Computed values

* quaternary Heusler MnRhCoSn, (110) slab, t_film = 8.6 Å: PET-OMat-S (machine-learned potential) specific surface energy 1.51 J m⁻²
* Sc4RuZnGa2 (R-3m), (10-10) slab, t_film = 6.7 Å: PET-OMat-S (machine-learned potential) specific surface energy 1.40 J m⁻²
* RuRh2Pt (I-4m2), (100) surface, 9.5 Å film: PET-OMAD-S (machine-learned potential) specific surface energy 2.68 J m⁻²
* ilmenite NiTiO3 (R-3), (11-20) surface, 10.0 Å film: rigid-ion Morse (force field) (remark: not the ground state) specific surface energy 1.79 J m⁻²
* Sn2SSe2Te (Imm2), (110) slab, t_film = 5.4 Å: DFT-r2SCAN (remark: doubtful: it includes the strain energy of another functional's geometry) specific surface energy 0.25 J m⁻²
* K2PdF3Br (Amm2), (010) surface, 19.8 Å film: DFT-HSE06 specific surface energy 0.34 J m⁻²
* Au (C2/m), (110) surface, 9.9 Å film: DFT-HSE06 (remark: doubtful: it includes the strain energy of another functional's geometry) specific surface energy 0.80 J m⁻² [observed: Au (Fm-3m): mean surface energy 1.41 J/m² (at melting point, in vacuum, zero creep)]
* HfAuAg (P4/nmm), (100) slab, t_film = 10.3 Å: TM (remark: doubtful: it includes the strain energy of another functional's geometry) specific surface energy 1.97 J m⁻²
* Ba2Y2Bi2S (I4/mmm), (100) slab, t_film = 10.3 Å: DFT-r2SCAN specific surface energy 0.59 J m⁻²
* Nb5IrRh4 (P4/mmm), (110) slab, t_film = 6.0 Å: DFT-r2SCAN specific surface energy 2.62 J m⁻²
* Rh2Cu5 (C2/c), (100) surface, 11.4 Å film: DFT-PBEsol specific surface energy 2.02 J m⁻²
* Rh2AgGa2 (P4/mbm), (100) surface, 7.1 Å film: DFT-PBEsol specific surface energy 1.88 J m⁻²
* BaZnGa (Pnma), (010) slab, t_film = 9.7 Å: DFT (LDA) (remark: doubtful: it includes the strain energy of another functional's geometry) specific surface energy 0.71 J m⁻²
* NbCu2 (I4/mmm), (101) slab, t_film = 10.5 Å: DFT-r2SCAN specific surface energy 2.15 J m⁻²
* CaMgGe (Pnma), (100) slab, t_film = 11.1 Å: optB86b-vdW (remark: doubtful: it includes the strain energy of another functional's geometry) specific surface energy 0.98 J m⁻²
* Np2Pd2In (P4/mbm), (100) slab, t_film = 7.5 Å: DFT-PBEsol (remark: not the ground state) specific surface energy 1.50 J m⁻²
* Ag4Zn5 (I4/mmm), (100) slab, t_film = 4.1 Å: DFT-HSE06 (remark: doubtful: it includes the strain energy of another functional's geometry) specific surface energy 0.97 J m⁻²
* Zr4TaC4 (I4/m), (100) slab, t_film = 14.5 Å: vdW-DF3-opt2 (remark: doubtful: it includes the strain energy of another functional's geometry) specific surface energy 2.57 J m⁻²
* MgPtCuIn (F-43m), (110) surface, 9.0 Å film: DFT (LDA) (remark: doubtful: it includes the strain energy of another functional's geometry) specific surface energy 1.29 J m⁻²
* Ru2Co2NiSi10 (C2/m), (100) surface, 9.1 Å film: DFT-HSE06 (remark: doubtful: it includes the strain energy of another functional's geometry) specific surface energy 2.03 J m⁻²
* PtS2 (Fd-3m), (001) surface, 5.0 Å film: DFT (LDA) (remark: doubtful: it includes the strain energy of another functional's geometry) specific surface energy 0.90 J m⁻²
* Ca2YAu3 (Cmmm), (010) slab, t_film = 7.6 Å: DFT-r2SCAN specific surface energy 0.72 J m⁻²
* Zr2Co2Sn (P4/mbm), (100) slab, t_film = 3.5 Å: DFT-PBEsol specific surface energy 1.95 J m⁻²
* chromium antimony trisulfide (CrSbS3) (Pnma), (001) slab, t_film = 18.8 Å: PET-OMat-S (machine-learned potential) specific surface energy 0.10 J m⁻²
* ordered In0.6Ga0.4P (I-4m2), (100) slab, t_film = 6.0 Å: DFT-HSE06 specific surface energy 0.77 J m⁻²
* Mg2Cd2ZnS5 (Imm2), (100) slab, t_film = 6.0 Å: r2SCAN+D3(BJ)-ATM specific surface energy 0.69 J m⁻²
* IrPdCuGa (F-43m), (110) surface, 10.6 Å film: DFT-HSE06 (remark: doubtful: it includes the strain energy of another functional's geometry) specific surface energy 1.75 J m⁻²
* Ba2AuCuAs2 (P-6m2), (11-20) surface, 8.8 Å film: SG4 (remark: doubtful: it includes the strain energy of another functional's geometry) specific surface energy 0.71 J m⁻²
* TiAl2 (Pmmn), (100) slab, t_film = 7.7 Å: DFT (LDA) (remark: doubtful: it includes the strain energy of another functional's geometry) specific surface energy 1.72 J m⁻²
* BaPd2Ga (P63/mmc), (10-10) slab, t_film = 3.8 Å: PET-OMat-S (machine-learned potential) specific surface energy 0.97 J m⁻²
* Cs2SeF4Cl2 (I4/m), (101) slab, t_film = 5.8 Å: DFT (LDA) (remark: doubtful: it includes the strain energy of another functional's geometry) specific surface energy 0.12 J m⁻²
* ScPd7Ge2 (I4/mmm), (100) slab, t_film = 8.0 Å: DFT-PBEsol specific surface energy 1.62 J m⁻²